First-principles data

## BaCa₂Au₃ [Cmmm]
r2SCAN results
magnitude of C_Q(Ca): 0.867 MHz
highest-frequency Ca NQR line: 0.183 MHz

## LaPd₄Ga₂ [P4₂/mnm]
r2SCAN results
magnitude of C_Q(Pd): 69.0 MHz
highest-frequency Pd NQR line: 20.5 MHz
main component V_zz of the EFG tensor at Ga: 6.17 ×10²¹ V/m²
EFG asymmetry parameter η at the Ga site: 0.08
magnitude of C_Q(Ga): 25.5 MHz
highest-frequency Ga NQR line: 12.8 MHz

## ZrVW [Imma]
r2SCAN results
magnitude of C_Q(V): 2.90 MHz
highest-frequency V NQR line: 0.621 MHz
main component V_zz of the EFG tensor at W: 4.98 ×10²¹ V/m²
EFG asymmetry parameter η at the W site: 0.82

## ZnInMoF6 [P312]
r2SCAN+U results
magnitude of C_Q(In): 46.8 MHz
highest-frequency In NQR line: 7.80 MHz
main component V_zz of the EFG tensor at Mo: 2.55 ×10²¹ V/m²
EFG asymmetry parameter η at the Mo site: 0.00
magnitude of C_Q(Mo): 1.36 MHz
highest-frequency Mo NQR line: 0.407 MHz

## Ag₂NiMnO₄ [P2/m]
r2SCAN+U results
magnitude of C_Q(Mn): 39.0 MHz
highest-frequency Mn NQR line: 10.8 MHz

## KNaTiS₃ [Cmcm]
r2SCAN+rVV10 results
magnitude of C_Q(Na): 0.845 MHz
highest-frequency Na NQR line: 0.473 MHz
main component V_zz of the EFG tensor at Ti: 1.01 ×10²¹ V/m²
EFG asymmetry parameter η at the Ti site: 0.71
magnitude of C_Q(Ti): 6.05 MHz
highest-frequency Ti NQR line: 1.23 MHz

## TiTaMn₂ [P4/mmm]
r2SCAN results
magnitude of C_Q(Ta): 160 MHz
highest-frequency Ta NQR line: 34.3 MHz
main component V_zz of the EFG tensor at Mn: -0.08 ×10²¹ V/m²
EFG asymmetry parameter η at the Mn site: 0.00
magnitude of C_Q(Mn): 0.676 MHz
highest-frequency Mn NQR line: 0.203 MHz

## CaNb₆Sn₆ [P6/mmm]
r2SCAN results
magnitude of C_Q(Nb): 86.5 MHz
highest-frequency Nb NQR line: 13.5 MHz

## Ru₂VGa [P4/mmm]
r2SCAN results
magnitude of C_Q(V): 2.52 MHz
highest-frequency V NQR line: 0.539 MHz
main component V_zz of the EFG tensor at Ga: -2.71 ×10²¹ V/m²
EFG asymmetry parameter η at the Ga site: 0.00
magnitude of C_Q(Ga): 11.2 MHz
highest-frequency Ga NQR line: 5.61 MHz

## CaMg₅Zn₂ [Immm]
r2SCAN results
magnitude of C_Q(Zn): 10.3 MHz
highest-frequency Zn NQR line: 3.07 MHz

## CaNiAsH₂ [P6₃/mmc]
r2SCAN results
magnitude of C_Q(Ni): 7.60 MHz
highest-frequency Ni NQR line: 3.80 MHz
main component V_zz of the EFG tensor at As: 7.28 ×10²¹ V/m²
EFG asymmetry parameter η at the As site: 0.00
magnitude of C_Q(As): 54.7 MHz
highest-frequency As NQR line: 27.4 MHz

## sodium gadolinium tungstate [I4̄]
r2SCAN results
magnitude of C_Q(Gd): 241 MHz
highest-frequency Gd NQR line: 120 MHz

## Sc₅Ga₂Bi₂ [Cmce]
r2SCAN results
magnitude of C_Q(Bi): 53.5 MHz
highest-frequency Bi NQR line: 8.55 MHz

## Ba₂SrInO [P4/mmm]
r2SCAN+rVV10 results
magnitude of C_Q(Sr): 89.3 MHz
highest-frequency Sr NQR line: 14.9 MHz
main component V_zz of the EFG tensor at In: 13.8 ×10²¹ V/m²
EFG asymmetry parameter η at the In site: 0.00
magnitude of C_Q(In): 257 MHz
highest-frequency In NQR line: 42.8 MHz

## La3Cu3Sb4 [I-43d]
r2SCAN results
magnitude of C_Q(Cu): 4.33 MHz
highest-frequency Cu NQR line: 2.17 MHz
main component V_zz of the EFG tensor at Sb: -18.9 ×10²¹ V/m²
EFG asymmetry parameter η at the Sb site: 0.00
magnitude of C_Q(Sb): 248 MHz
highest-frequency Sb NQR line: 74.3 MHz

## Li₃CaReN₃ [R3̄]
r2SCAN results
magnitude of C_Q(Ca): 2.05 MHz
highest-frequency Ca NQR line: 0.440 MHz
main component V_zz of the EFG tensor at Re: 19.5 ×10²¹ V/m²
EFG asymmetry parameter η at the Re site: 0.00
magnitude of C_Q(Re): 915 MHz
highest-frequency Re NQR line: 274 MHz

## C₈H₁₄N₂O₉Sr [C2/c]
r2SCAN+rVV10 results
magnitude of C_Q(N): 4.16 MHz
highest-frequency N NQR line: 3.21 MHz

## MnInF₅ [C2/c]
r2SCAN+U results
magnitude of C_Q(In): 178 MHz
highest-frequency In NQR line: 29.4 MHz

## Ca₄Al₂N [I4₁/amd]
r2SCAN results
magnitude of C_Q(N): 0.264 MHz
highest-frequency N NQR line: 0.198 MHz

## Mg₃Pt₂In [Fd3̄m]
r2SCAN results
magnitude of C_Q(In): 122 MHz
highest-frequency In NQR line: 20.3 MHz

## CrNi₂Cu [P4/mmm]
r2SCAN results
magnitude of C_Q(Ni): 4.08 MHz
highest-frequency Ni NQR line: 2.04 MHz
main component V_zz of the EFG tensor at Cu: 0.86 ×10²¹ V/m²
EFG asymmetry parameter η at the Cu site: 0.00
magnitude of C_Q(Cu): 4.55 MHz
highest-frequency Cu NQR line: 2.28 MHz

## gaudefroyite (Ca₄Mn₃O₃(BO₃)₃(CO₃))
r2SCAN+U results
magnitude of C_Q(B): 2.61 MHz
highest-frequency B NQR line: 1.30 MHz
main component V_zz of the EFG tensor at C: 3.16 ×10²¹ V/m²
EFG asymmetry parameter η at the C site: 0.00

## Sr2MgPd4As3 [P-4m2]
r2SCAN results
magnitude of C_Q(Mg): 2.10 MHz
highest-frequency Mg NQR line: 0.631 MHz

## BaYPd₂Ga₂ [P3̄m1]
r2SCAN results
magnitude of C_Q(Pd): 146 MHz
highest-frequency Pd NQR line: 43.9 MHz
main component V_zz of the EFG tensor at Ga: 12.3 ×10²¹ V/m²
EFG asymmetry parameter η at the Ga site: 0.00
magnitude of C_Q(Ga): 50.9 MHz
highest-frequency Ga NQR line: 25.5 MHz

## MnNi₁₄Ga [Amm2]
r2SCAN results
magnitude of C_Q(Ga): 5.33 MHz
highest-frequency Ga NQR line: 2.76 MHz

## ZrTaFe₂ [P4/mmm]
r2SCAN results
magnitude of C_Q(Ta): 396 MHz
highest-frequency Ta NQR line: 84.2 MHz
main component V_zz of the EFG tensor at Fe: -0.60 ×10²¹ V/m²
EFG asymmetry parameter η at the Fe site: 0.54

## Mg3ZnAl3Ge2 [P-62m]
r2SCAN results
magnitude of C_Q(Zn): 3.12 MHz
highest-frequency Zn NQR line: 0.937 MHz
main component V_zz of the EFG tensor at Al: -0.16 ×10²¹ V/m²
EFG asymmetry parameter η at the Al site: 0.40
magnitude of C_Q(Al): 0.553 MHz
highest-frequency Al NQR line: 0.161 MHz

## LaCuAl5 [P4/mmm]
r2SCAN results
magnitude of C_Q(Cu): 3.87 MHz
highest-frequency Cu NQR line: 1.93 MHz

## BaAsN [C2/m]
r2SCAN+rVV10 results
magnitude of C_Q(As): 184 MHz
highest-frequency As NQR line: 92.6 MHz
main component V_zz of the EFG tensor at N: -8.81 ×10²¹ V/m²
EFG asymmetry parameter η at the N site: 0.17
magnitude of C_Q(N): 4.36 MHz
highest-frequency N NQR line: 3.45 MHz

## BaSrZnGa [R3m]
r2SCAN+rVV10 results
magnitude of C_Q(Sr): 13.4 MHz
highest-frequency Sr NQR line: 2.23 MHz
main component V_zz of the EFG tensor at Zn: 8.40 ×10²¹ V/m²
EFG asymmetry parameter η at the Zn site: 0.00
magnitude of C_Q(Zn): 24.8 MHz
highest-frequency Zn NQR line: 7.44 MHz

## LaCuSn₃ [Cmmm]
r2SCAN results
magnitude of C_Q(Cu): 3.71 MHz
highest-frequency Cu NQR line: 1.99 MHz

## Ba₂NiCuP₂ [P6̄m2]
r2SCAN results
magnitude of C_Q(Ni): 6.73 MHz
highest-frequency Ni NQR line: 3.36 MHz
main component V_zz of the EFG tensor at Cu: 10.5 ×10²¹ V/m²
EFG asymmetry parameter η at the Cu site: 0.00
magnitude of C_Q(Cu): 55.6 MHz
highest-frequency Cu NQR line: 27.8 MHz